{"compound": "La2Cu2O5", "space_group": "Pbam", "method": "r²SCAN", "remark": "has imaginary modes; without LO-TO splitting", "highest optical phonon frequency at Γ [cm-1]": 591}
{"compound": "hexagonal close-packed zirconium", "system": "at 600 K", "method": "r²SCAN", "remark": "metallic, and in good metals electrons carry most of the heat; by r2SCAN, their part is 17 W/(m K) at 300 K; the lattice part leaves out scattering by electrons, so may be too high", "lattice thermal conductivity κ_L in the a direction [W m-1 K-1]": 6.2, "κ_lat (b axis) [W m-1 K-1]": 6.2, "c-axis lattice thermal conductivity [W m-1 K-1]": 5.7}
{"compound": "MgZnSn2As4", "space_group": "I-4", "system": "electrons", "method": "HSE06 with spin–orbit coupling", "thermopower at 900 K for a doping level of 1e+18 cm⁻³ [μV K⁻¹]": -335, "thermopower at 900 K for a doping level of 1e+19 cm⁻³ [μV K⁻¹]": -177, "thermopower at 900 K for a doping level of 1e+20 cm⁻³ [μV K⁻¹]": -127}
{"compound": "barium metatantalate (BaTa2O6)", "space_group": "Pbam", "system": "CB electrons", "method": "r2SCAN with spin–orbit coupling", "peak relaxation-time-normalized power factor at 300 K [×10¹⁰ W/(m K² s)]": 9.7, "peak relaxation-time-normalized power factor at 600 K [×10¹⁰ W/(m K² s)]": 28, "peak relaxation-time-normalized power factor at 900 K [×10¹⁰ W/(m K² s)]": 45}